- rhombohedral LiLuS2 [R-3m]: HISS atomic volume 19.4 Å^3/atom
- monoclinic Ag2Au3In [C2]: DFT-PBEsol calculated VBM–CBM gap 0.00 eV
- tetragonal Ir2LaScTi (100) [I-4m2], d_slab = 6.4 Å: r2SCAN+D3(BJ)-ATM N(E) within ~0.2 eV of E_F 0.796 states/eV per atom
- tetragonal O4PtTi [I4_1md], P_O defect (next to 2 Pt and 1 Ti), 1 of 24 replaced: hybrid DFT (HSE06) calculated ε(lowest unoccupied) − ε(highest occupied) 0.983 eV, total spin moment m_s of the cell 1 Bohr magnetons, maximum site-projected spin moment 0.387 Bohr magnetons